Compound; System; Method; Remark; Smallest-magnitude principal value of the ¹⁷⁷Hf hyperfine tensor [MHz]; Intermediate-magnitude principal value of the ¹⁷⁷Hf hyperfine tensor [MHz]; ¹⁷⁷Hf principal hyperfine coupling constant (largest in magnitude) [MHz]
m-HfO2; barium–vacancy defect pair (BaHf–VO), charge -1, spin 1/2, on the O site with 3 Hf at a mean 2.08 Å, about C1 symmetry, nucleus: Hf with 6 O at 2.07 to 2.19 Å, with the most spin; DFT-HSE06; "hardly checked against measurements for such a metal; the orbital term is left out, and may be large; the isotropic part lacks core polarization"; 217; 225; 267